DFT results

At the r2SCAN level, tetragonal calcium metatantalate (space group P42/mnm) shows an energy above the convex hull of 75 meV/atom, a cohesive energy per atom of 7.11 eV/atom, a ρ_calc of 7.31 g/cm³ and a formation energy with SOC of -3.212 eV/atom. According to r2SCAN, orthorhombic HfRhAu2 (space group Cmcm) has a density of states at the Fermi level of 0.42 per eV per atom. According to r2SCAN, the 119Sn Mössbauer spectrum of tetragonal NbV2Sn (space group P4/mmm) has a Sn Mössbauer isomer shift with respect to CaSnO3 or SnO2 of 1.63 mm/s, a quadrupole splitting (QS) at the Sn site of 1.01 mm/s, a zz component of the Sn electric-field-gradient tensor in its principal axis system of -12.2 ×10²¹ V/m² and a Sn-site field-gradient asymmetry parameter of 0.00. At the r2SCAN level, orthorhombic TaCrMn (space group Imma) shows a formation energy from the elements of 0.0 eV/atom. At the r2SCAN level, cubic VNi4Pt (space group F-43m) shows an average atomic basin volume of vanadium from Bader analysis of 9.7 Å3, an average atomic basin volume of nickel from Bader analysis of 10.5 Å3 and an average atomic basin volume of platinum from Bader analysis of 18.0 Å3. According to r2SCAN, cubic ErTl (space group Pm-3m) has an unscreened free-carrier plasma energy ħω_p of 4.87 eV, a lowest plasmon excitation energy of 11.25 eV, a LSPR quality factor −ε′/ε″ (λ = 633 nm) of 0.20, a solar absorptance α_s (opaque) of 36 %, a visible light transmission (VLT) through a 10 nm film of 18 % and an average interband contribution to Im(ε) in the 800–2500 nm range of 36. At the r2SCAN level, rhombohedral Ba2Zn15Al2 (space group R-3m) shows a R(450 nm) of 74 %, a R(550 nm) of 74 %, a R(633 nm) of 73 % and a R(650 nm) of 72 %. At the r2SCAN level, NiIr3 (space group C2/m) shows a site-resolved magnetic moment (Ni) of 0.69 μB. At the r2SCAN+rVV10 level, monoclinic IrTeI (space group P21/m) shows an in-plane conduction-band effective mass of 0.36 m₀, an electron density-of-states effective mass of 0.74 m₀, a conduction-band effective DOS at 300 K of 1.6e+19 per cm³, an E_CB2 − E_CB1 of 0.68 eV, a m_h of 0.83 m₀ and a hole mass m_h along the layers of 0.66 m₀. At the r2SCAN level, Cr3Pd12Au (space group P4/mmm) shows a magnetization M of 0.0 Bohr magnetons per atom. At the r2SCAN+U level, monoclinic NiAuF6 (space group C2/c) shows a site-resolved magnetic moment (Ni) of 1.66 μB and a site-resolved magnetic moment (Au) of -0.37 μB. According to r2SCAN, monoclinic ZnTiNb2O8 (space group P2) has a modulus of the titanium nuclear quadrupole coupling e²Qq/h of 21.4 MHz and a frequency of the uppermost Ti NQR line of 4.41 MHz. At the r2SCAN+rVV10 level, orthorhombic Hg3SeS2 (space group Cmc21) shows an interband part of Im ε(ω) at a photon energy of 3 eV of 5.2 and an interband part of Im ε(ω) at a photon energy of 5 eV of 4.8. According to r2SCAN+rVV10 shifted to the HSE06 gap, TlCu2Br2Cl (space group Cmcm) has a direct absorption edge (α = 1 μm⁻¹) of 3.53 eV, a calculated blueshift of the absorption onset from the bandgap of 0.28 eV, a direct absorption edge (α = 10 μm⁻¹) of 3.91 eV, an α_dir(589 nm) of 0.00 per μm and an ideal solar cell efficiency for a 0.5 μm thick absorber with direct absorption only of 1.1 %. At the r2SCAN level, V5MnSi2 (space group P-4m2) shows a bulk elastic modulus of 177 GPa. According to r2SCAN+U, hexagonal Ba3Fe2TiO9 (space group P63mc) has a pressure coefficient of the band gap dE_g/dP of 24.7 meV/GPa, a calculated volume deformation potential of the band gap a_V of -3.29 eV, a calculated logarithmic volume derivative of the minimum direct bandgap of -2.78 eV, a d ln μ/d ln V of the magnetic moment μ of 0.23 and a bulk modulus under hydrostatic loading of 133 GPa. According to r2SCAN+rVV10, monoclinic Na3Mg2PaTe6 (space group C2/m) has a zz component of the Mg electric-field-gradient tensor in its principal axis system of -0.085 ×10²¹ V/m², a Mg-site field-gradient asymmetry parameter of 0.55, a modulus of the magnesium nuclear quadrupole coupling e²Qq/h of 0.411 MHz, a frequency of the uppermost Mg NQR line of 0.117 MHz, a zz component of the Pa electric-field-gradient tensor in its principal axis system of -0.58 ×10²¹ V/m² and a Pa-site field-gradient asymmetry parameter of 0.80. At the r2SCAN level, Sr2Pd4GaAs3 (space group P-4m2) shows a modulus of the gallium nuclear quadrupole coupling e²Qq/h of 22.4 MHz and a frequency of the uppermost Ga NQR line of 11.2 MHz. According to r2SCAN, monoclinic MgTi2S4 (space group C2/m) has a site-resolved magnetic moment (Ti) of 0.74 μB. According to r2SCAN, TiV3 (space group Fm-3m) has a V/N of 15 Å^3/atom. According to r2SCAN+rVV10, orthorhombic BaB2Se4 (space group Cccm) has a conduction-band effective mass of 0.54 m₀. According to r2SCAN+U+rVV10, tetragonal CsMnIn2Br5 (space group I4/mcm) has a VB1–VB2 splitting in the spin channel of the VBM of 0.00 eV. According to r2SCAN, Sc2CoPt (space group P4/mmm) has an elastic stiffness C11 of 197 GPa, an elastic stiffness C12 of 95.3 GPa, an elastic stiffness C13 of 85.7 GPa, an elastic stiffness C33 of 206 GPa, an elastic stiffness C44 of 63.4 GPa and an elastic stiffness C66 of 67.1 GPa. According to r2SCAN, orthorhombic Sr2CeMgS5 (space group Cmc21) has a V/N of 25 Å^3/atom.